{"compound": "Cl at the Σ3(111)[1-10] coherent twin boundary in fcc Cu", "system": "solute coverage 1.51 atoms/nm²", "method": "PBEsol", "remark": "the same calculation in r2SCAN missed its lab check; the solute's site lies off the boundary plane", "ΔE_seg of the lowest-energy segregation site vs. the most stable bulk Cu site (negative = favourable) [eV]": 0.00}